Calculated properties

Task: estimate the DFT (PBE) result for orthorhombic PtRu<sub>2</sub>Pd<sub>3</sub>Si<sub>3</sub> [Amm2].
Answer: V/N 14 Å³ per atom